| Crystal | Symmetry | Theory | Energy of formation [eV/atom] |
|---|---|---|---|
| Cr2CP2 | R-3m, No. 166 | vdW-DF-cx | -0.20 |